Computed values

According to r2SCAN, an O atom (neighbours Ga at 1.79 Å (which has 3 O), Ga at 2.07 Å (5 O), In at 2.13 Å (4 O); 2.61 Å from the defect) at an O vacancy with one H 3.9 Å away (charge 0; as H on metal; the missing O was bonded to 1 In and 2 Ga; the metals nearest to the vacant site are Ga at 1.8 Å, In at 1.8 Å, Ga at 2.3 Å, In at 3.3 Å and Ga at 3.5 Å) in amorphous InGaO_x (In/Ga = 1/5) (remark: a learned potential made the glass; this form is never the stable one in HSE06) has a net s spin on the atom (in its PAW sphere) of 0.002 electrons and a net p spin on the atom (in its PAW sphere) of 0.065 electrons.

According to r²SCAN+rVV10, a freestanding ZrO$_2$ membrane with (001) faces and 6 cation layers, derived from the monoclinic P21/c polymorph (2×1 cell, bare, doped with 1 Si for Zr per 54 Å² cell, dopants in the middle layers) (remark: not checked against measurements; the doped film is only metastable) has a mean effective coordination number of Si of 4.0, a mean bond length of Si of 1.665 Å, a mean Bader charge of Si of 3.20 e and a mean change in the bond vectors far from the dopants of 0.15 Å.

According to DD-PBE0 on HSE06 geometries, the C–Sr complex (C$_{\mathrm{O}}$–Sr$_{\mathrm{Hf}}$) in ordered Hf$_{0.5}$Zr$_{0.5}$O$_2$ (Pc) (polar orthorhombic phase, Hf and Zr in alternate (001) planes, charge +1, spin 1/2, on the O site with 2 Hf and 2 Zr at a mean 2.19 Å, about C1 symmetry, nucleus: Hf with 6 O at 2.04 to 2.18 Å and 1 C at 2.36 Å, 2.36 Å from the atom with the most spin) (remark: this charge is never the stable one) has a net spin on the atom (in its Voronoi cell) of 0.051 electrons.

According to r2SCAN, vacancy-mediated Li diffusion in Al$_3$Ni$_2$ (P-3m1) (on Ni's site, paired with a vacancy of Ni) (remark: not checked against measurements) has a solute-vacancy binding energy (positive if they attract) of 0.06 eV.

At the r²SCAN with semicore states level, a Ga atom (bonded to 6 O at 1.90 to 2.26 Å) in non-crystalline Ga$_2$O$_3$ (defect-free, quenched sample 6) (remark: such values missed their lab check; a learned potential made the glass) shows a quadrupole coupling C_Q of ⁷¹Ga of -16.5 MHz.

According to rev-vdW-DF2, a 6-atom Ru cluster on monolayer MoTe2 (lowest form found, unreacted with the surface) (remark: the same calculation in r2SCAN+rVV10 missed its lab check; an atom lies within the surface; includes the cost of raising sunken adatoms to the surface; rests on an intact structure that is metastable against reacting with the surface; its magnetic state differs between methods) has a binding energy per atom against isolated adatoms (positive if bound) of -0.06 eV and an energy to detach one atom as an isolated adatom of 0.36 eV.

According to HSE06 on r²SCAN geometries, the O knock-on in silicon(IV) oxide (SiO$_2$) (α-quartz structure, bonded to 2 Si, 180-atom cell at 0 K, kicked about 3° off the line of one of its bonds, towards that neighbour, 3° from pointing at a bonded neighbour, 71° from the c axis, on a line that passes 0.1 Å from the Si atom 1.6 Å ahead, one trajectory after a recoil of 51.4 eV) (remark: not checked against measurements) has an energy stored in the relaxed damage of 19.19 eV.

According to one-shot HSE06 on r²SCAN+rVV10 orbitals and geometries, a free-standing (010) slab of polar orthorhombic (Pca21) HfO$_2$ with 6 cation layers (polar axis c, 2×1 cell, bare, doped with 2 Y for Hf and 1 O vacancy per 53 Å² cell, dopants in the second cation layer at the face with the higher vacuum level before doping) (remark: the same calculation in r2SCAN+rVV10 missed its lab check; includes the doped film's leaving its phase with the dopants in the middle) has a segregation energy from the film's middle (negative if favorable) of 0.125 eV per Y.

At the LAK ΔSCF on r²SCAN geometries level, a Zn atom (neighbours O at 1.92, 1.97, 2.02 and 2.03 Å; nearest metal In at 2.91 Å; 1.92 Å from the defect) at an O vacancy (charge +2; the missing O was bonded to 2 In and 1 Zn; nearest metals Zn at 1.9 Å, In at 1.9 Å, In at 2.3 Å, In at 3.1 Å and In at 3.2 Å) in non-crystalline In–Ga–Zn oxide with [In]:[Ga]:[Zn] = 4:1:1 (remark: not checked against measurements; a learned potential made the glass; without the cell's charged background, about 0.2 eV higher per unit of positive charge) shows a core-level Zn 2p binding-energy shift (relative to its element's mean in the defect-free film) of 0.10 eV.

At the r²SCAN ΔSCF on r²SCAN+rVV10 geometries level, a surface Hf atom (bonded to 4 O and 2 F, and to F of the adsorbate; 1.1 Å below the adsorbate-free surface's top heavy atom; one of 2 alike) beside reacted hexafluorobutadiene (split into C4F5 (on Hf and O) and F (on Hf)) on monoclinic HfO$_2$ with a fluorinated (001) face carrying bridging fluorine at an areal density of 7.6 nm⁻² (coverage 0.95 per nm²) (remark: its lab check passed, but had no case like this; one of several forms of this termination; the surface is metastable, as it has a lower form; other products may be lower; less sure for a transition metal in a compound) shows a core-level Hf 4f7/2 binding-energy shift (relative to the substrate's own line) of 0.15 eV, an initial-state part of the Hf 4f7/2 shift (relative to the substrate's own line) of -0.15 eV and a final-state (screening) part of the Hf 4f7/2 shift (relative to the substrate's own line) of 0.30 eV.

According to LAK on r²SCAN geometries, an In atom (bonded to 6 O at 2.13 to 2.30 Å) in amorphous InGaO_x (In/Ga = 2/1) (defect-free, quenched sample 5) (remark: such values missed their lab check, which had only other elements; a learned potential made the glass) has a quadrupole coupling C_Q of ¹¹⁵In of 180 MHz.

At the DD-PBE0 on HSE06 geometries level, an Y-for-Ti substitution (Y$_{\mathrm{Ti}}$) in rutile titanium(IV) oxide (charge 0, spin 1/2, about C1 symmetry, nucleus: Ti with 6 O at 1.83 to 2.11 Å, 2.11 Å from the atom with the most spin) shows an isotropic ⁴⁷Ti hyperfine coupling a of 2.66 MHz, an axial ⁴⁷Ti hyperfine coupling b (A∥ = a + 2b) of -0.18 MHz and a net spin on the atom (in its Voronoi cell) of -0.019 electrons.

At the r²SCAN+rVV10 on r²SCAN geometries level, Co interstitial in a-As$_2$Se$_3$ (mean over cells' lowest sites) (remark: not checked against measurements; a learned potential made the glass; the guest binds to a flaw of the glass in some cells) shows a transition level above valence band (+2/+1) of 0.13 eV, a transition level above valence band (+1/0) of 0.38 eV and a transition level above valence band (0/-1) of 0.81 eV.

At the ωB97M-V/SMD//B3LYP-D4 level, the fourth transition state in the aqueous cleavage of the Si-N bond of Si(NHSiH3)(NH2)2-NH2 (a cluster model of silicon nitride) by HF with HCl (3 further explicit waters, etchant at 1 mol/L, its parts already together, associative path; at this point: Si-F forms) shows a Si-N Wiberg bond order (bond to the leaving group) of 0.52, an intrinsic atomic orbital charge on the central Si of 1.77 e, an intrinsic atomic orbital charge on the leaving N of -0.77 e and a Si-F Wiberg bond order (forming bond) of 0.07.

According to r²SCAN on HSE06 geometries, the As–vacancy complex (As$_{\mathrm{Ga}}$–V$_{\mathrm{Ga}}$) in zinc-blende gallium monoarsenide (F-43m) (charge 0, spin 1/2, about C1 symmetry, nucleus: Ga with 4 As at 2.43 to 2.52 Å, 2.43 Å from the atom with the most spin) (remark: probably depends on the cell's size) has a net spin on the atom (in its Voronoi cell) of 0.014 electrons.

At the r²SCAN+rVV10 level, 1T-TiS$_2$ monolayer, free-standing, with one top-side S point vacancy and one Re atom (at the transition state for passing through) shows a height above the sheet's mid-plane of -0.02 Å, a Bader charge of Re of 0.63 e, a Hirshfeld moment of Re of 0.31 μB, a net spin moment of 1 μB, a shortest Re-S distance of 2.23 Å and a shortest Re-Ti distance of 2.56 Å.